{"compound": "HgIn₂GaSnP₅", "space_group": "C2", "method": "r²SCAN+rVV10", "E_f [eV per atom]": -0.2}
{"compound": "MoB₂O₆", "space_group": "P1̄", "method": "r²SCAN", "E_f [eV per atom]": -2.3}
{"compound": "ZrCu₂P₂", "space_group": "Pnma", "method": "r²SCAN", "E_f [eV per atom]": -0.6}
{"compound": "PtCuAl4", "space_group": "P4/mmm", "method": "r²SCAN", "E_f [eV per atom]": -0.6}
{"compound": "GdLuAl₂O₆", "space_group": "Pmn2₁", "method": "r²SCAN", "E_f [eV per atom]": -3.6}
{"compound": "Rh2Ge3Te3", "space_group": "P1", "method": "r²SCAN+rVV10", "E_f [eV per atom]": -0.4}
{"compound": "MgS", "space_group": "P6₃/mmc", "method": "r²SCAN", "E_f [eV per atom]": -1.6, "expt.": "MgS (Fm-3m): formation enthalpy = -84.39 kcal/mol (298 K)"}
{"compound": "ScGa₂As₂Te₂", "space_group": "P3̄m1", "method": "r²SCAN+rVV10", "E_f [eV per atom]": -0.6}